First-principles data

Within ωB97X-D3(BJ), gaseous Ni(CO)2(PMe3)⁻ (doublet, anion of: dicarbonyl(trimethylphosphine)nickel) is found to have an energy of zero-point vibrations of 3.532 eV.